DFT results

* cubic intermetallic Ru7Co (space group #225): SevenNet-l3i5 (machine-learned potential) bulk modulus 311 GPa
* trigonal aluminum lead antimonide (AlPbSb) (space group #164): MACE-MPA-0 (machine-learned potential) (remark: doubtful: it relaxed to a cell whose proportions differ from the given one's by over 8%) bulk modulus 41 GPa
* tetragonal cobalt vanadium silicide (CoV2Si2) (space group #127): SevenNet-0 (machine-learned potential) bulk modulus 189 GPa
* monoclinic NiMn2PdPt2Ru2 (space group #12): GGA-PBEsol bulk modulus 243 GPa
* rhombohedral hafnium nitride (Hf4N3) (space group #166): PET-MAD-S 1.6 (machine-learned potential) bulk modulus 198 GPa
* tetragonal intermetallic Ag8Ga (space group #139), keeping the Ag8Pb lattice: r2SCAN meta-GGA bulk modulus 64 GPa
* Na3NO3Se (space group R3c): MACE-MPA-0 (machine-learned potential) bulk modulus 40 GPa
* cubic intermetallic CoSn (space group #221), keeping the CoAl lattice: DFT-LDA bulk modulus 515 GPa